{"formula": "CdZn2S3", "sg": "Imm2, #44", "case": "(100) surface, t_film = 9.7 Å", "xc": "vdW-DF-cx", "computed electronic band gap [eV]": 1.96}